Computed values

[vdW-DF] Hf2TaS2Se4 in P3m1, neutral Se-on-S antisite (next to 3 Ta), 36-atom cell: density of states within about 0.4 eV of the Fermi energy = 0.281 states/eV per atom
[DFT-HSE06] ordered ZnS₀.₂₅Se₀.₇₅ in P-4m2, tetragonal, Zn-site Cd (next to 4 Se), 1 in 16 (remark: doubtful: it includes the strain energy of another functional's geometry): substitution energy E_sub = 0.37 eV
[DFT-PBEsol] calcium manganese tantalum oxide (Ca₂MnTaO₆) in P2₁/m, monoclinic: density of states within about 0.4 eV of the Fermi energy = 0.142 states/eV per atom, degree of spin polarisation around E_F = 92.52 %, maximum site-projected spin moment = 3.369 Bohr magnetons
[DFT-r2SCAN] Sc5GeTe5 in C2/m, (100) surface, 18.1 Å film: WF = 3.97 eV
[DFT-r2SCAN] TiAu4Zn3 in P4/mmm, Cu substituting for Au, 1 in 16: density of states within about 0.4 eV of the Fermi energy = 0.474 states/eV per atom
[HISS] Ag-Cu-Al compound AgCu₄Al₂, slab model of the (100) surface, about 8 Å thick (on the ordered crystal's own axes): WF = 4.03 eV
[HISS] Ca-Pd-Au-Ga compound Ca₂Pd₃AuGa₄ in P-4m2, tetragonal, neutral Au antisite on the Ca site, 30-atom cell: density of states within about 0.4 eV of the Fermi energy = 0.373 states/eV per atom
[HSE12] Nb-Mn-Ni-Ga compound NbMnNiGa in F-43m, cubic: calculated energy gap = 0.00 eV
[DFT (LDA)] Cd₂Zn₂Se₃Te in Pm, monoclinic, Se-site P (site 5 of 6), 1 in 12 (remark: doubtful: the moment doesn't fit the electron count, so bands are partly filled on this k-mesh): total spin magnetic moment of the cell = 0.538 Bohr magnetons, maximum site-projected spin moment = 0.223 Bohr magnetons
[r2SCAN+D3(BJ)-ATM] double perovskite Ca₂ScOsO₆(0 1 0), 8.4 Å film (remark: not the ground state): total magnetic moment per atom = 0.30 μB/atom
[DFT (LDA)] Ni8InSn2 in Immm, (001) surface, 5.5 Å film: WF = 4.97 eV
[optB88-vdW] BaCuO₆I in P312, trigonal, O-site S, 16.7% S: total spin magnetic moment of the cell = 0.000 Bohr magnetons, maximum site-projected spin moment = 0.000 Bohr magnetons
[MACE-MPA-0 (machine-learned potential)] Ti3GaO in Cmcm, (110) surface, 5.9 Å film: γ_surf = 1.86 J/m^2
[vdW-DF-C09] strontium hexafluorotitanate in Fm-3m, cubic, Ti-site Bi, 1 in 4: calculated largest gap near E_F = 3.115 eV, calculated E_gap (HOMO-LUMO) = 0.233 eV
[HISS] LaIr2GeSi in I4mm, (100) surface, 8.3 Å film: calculated energy gap = 0.00 eV
[SevenNet-l3i5 (machine-learned potential)] chromium tungsten molybdenum carbide (Cr₂WMoC₄) in Pmm2, orthorhombic, Cr-site Ni (site 2 of 2), 1 in 8: substitution energy E_sub = 1.85 eV
[AM05] lanthanum uranium tungsten boride (LaUW₂B₈) in Amm2, orthorhombic: total magnetic moment per atom = 0.02 μB/atom
[DFT-r2SCAN] Pd-Cu-In compound Pd₄Cu₃In₂ in C2/m, monoclinic, (1 0 0) slab, 8.0 Å film: γ_surf = 1.43 J/m^2
[HSE12s] Ba-Au-Zn compound Ba₂AuZn₃ in Fmmm, orthorhombic, neutral missing Au atom, 36-atom cell: density of states within about 0.4 eV of the Fermi energy = 0.659 states/eV per atom
[AM05] UNi4Al in F-43m, neutral U-on-Ni antisite, 24-atom cell, from the pure elements (remark: doubtful: it includes the strain energy of another functional's geometry): defect formation energy = 1.85 eV
[PET-OMat-S (machine-learned potential)] TiCoGe2 in P4/nmm (remark: without LO-TO splitting): highest Γ-point phonon frequency = 305 cm⁻¹
[vdW-DF3-opt2] ordered Sn₀.₁₈₇₅Ge₀.₈₁₂₅ in Cm, monoclinic, Sn-site Tl (site 3 of 3), 1 in 6 (remark: doubtful: it includes the strain energy of another functional's geometry): substitution energy E_sub = 0.99 eV
[DFT-HSE06] lanthanum manganese iridium phosphide (La₂MnIr₃P₄) in P-4m2, tetragonal, Mn-site Ti, 1 in 4: density of states within about 0.4 eV of the Fermi energy = 0.285 states/eV per atom, degree of spin polarisation around E_F = 3.94 %, total spin magnetic moment of the cell = 12.07 Bohr magnetons, maximum site-projected spin moment = 4.126 Bohr magnetons
[DFT-r2SCAN] strontium iron nitride (SrFeN₂), slab model of the (110) surface, about 9 Å thick (on the ordered crystal's own axes): WF = 1.90 eV
[PET-OMat-S (machine-learned potential)] iron tin germanide (Fe₃SnGe) in R-3m, rhombohedral, (10-11) slab, 8.5 Å film: γ_surf = 1.11 J/m^2
[DFT-PBEsol] Y6Cu2Zn3Ag in I4mm: incompressibility = 72 GPa
[DFT-HSE06] magnesium tin zinc oxide (Mg₂SnZnO₄) in Pm, monoclinic: unit cell dimension a = 5.469 Å, b-axis length = 3.337 Å, c lattice constant = 5.933 Å
[TASK] 3R-tungsten disulfide, atomically thin sheet, 2 layers: conduction band minimum below the vacuum level = 3.83 eV
[BEEF-vdW] Mg-Ru-Ni-Ga compound MgRuNiGa in F-43m, cubic, (1 1 0) slab, 6.3 Å film: density of states within about 0.2 eV of the Fermi energy = 0.844 states/eV per atom
[PET-OMAD-S (machine-learned potential)] Ti5ZnSb2 in I4/mcm, (101) surface, 4.6 Å film: γ_surf = 1.49 J/m^2
[HISS] zirconium tin selenide (ZrSn₃Se₈) in P2/m, monoclinic, atomically thin sheet, 2 layers: IP = 6.93 eV
[DFT-HSE06] cubic Laves phase NbCo₂, Co-site As, 1 in 16: density of states within about 0.4 eV of the Fermi energy = 0.708 states/eV per atom